Crystal & System & Method & Remark & (+2/0) charge transition level above the VBM of 4H-SiC [eV] \\
\hline
O vacancy near where SiO2 meets the (11-20) face of 4H-SiC & 4.7 Å into the amorphous SiO2 from interface 2, at a site bonded to 2 Si & r2SCAN & one site in one model; not converged with the cell's size; the same calculation in HSE06 missed its lab check & 0.33 \\